Simulation summary

compound  symmetry  case  theory  remark  result
AgAu4In5  Pm  -  GGA-PBEsol  doubtful: the cell and its end members may not have kept one structure  mixing enthalpy with respect to Pm AgIn and Pm AuIn -21.44 meV atom⁻¹
YScTa2O8  P2  Hf replacing Sc, 1 in 4  GGA-PBE  -  ΔE_sub 1.74 eV
(010)-oriented RbPbI3 surface  Pnma  7.1 Å film  PET-OMat-S (machine-learned potential)  -  surface formation energy 0.14 J/m2
(11-20)-oriented ordered In0.75Al0.25P surface  P3m1  10.2 Å film  HSE06@PBE  -  EA 3.61 eV
rock-salt TiC  -  N replacing C, 1 in 27  SevenNet-0 (machine-learned potential)  -  ΔE_sub -2.02 eV
NaLiBi2O6  R32  -  WC  -  cell volume per atom 12.9 Å3/atom
HfW2VO8  Pmm2  -  GGA-PBEsol  doubtful  density of states within about 0.4 eV of the Fermi energy 0.535 states/eV per atom
(100)-oriented NaAuO2 surface  C2/m  6.0 Å film  PBE+D4  doubtful: it includes the strain energy of another functional's geometry  surface formation energy 0.41 J/m2